Calculated properties

We ran rSCAN on a two-dimensional crystal of PtSnS4 and found that its computed band-gap energy is 1.5 eV.